When Ca3AlN3 in #14 is calculated with r2SCAN+rVV10, the bulk elastic modulus is 105 GPa.
We ran r2SCAN on Sr6Ni3O11 in Immm and found that its bulk elastic modulus is 120 GPa.
We ran r2SCAN on CaNi2Zn3 in P6/mmm and found that its bulk elastic modulus is 100 GPa.
We ran r2SCAN+rVV10 on YAlSiTe in #164 and found that its bulk elastic modulus is 39 GPa.
When BeGa2O4 in #9 is calculated with r2SCAN, the bulk elastic modulus is 147 GPa.
We ran r2SCAN on MgReB4 in #55 and found that its bulk elastic modulus is 226 GPa.
We ran r2SCAN on TiNb2O3 in P4/mmm and found that its bulk elastic modulus is 250 GPa.
When BaCuP in #194 is calculated with r2SCAN+rVV10, the bulk elastic modulus is 66 GPa.
We ran r2SCAN on Rb3Ga13As10 in #200 and found that its bulk elastic modulus is 54 GPa.
We ran r2SCAN on quadruple perovskite CeCu3Mn4O12 and found that its bulk elastic modulus is 206 GPa.
When MgPdTeO6 in #150 is calculated with r2SCAN, the bulk elastic modulus is 158 GPa.
When ordered Hg0.5Cd0.5In2Se4 in #216 is calculated with r2SCAN+rVV10, the bulk elastic modulus is 63 GPa.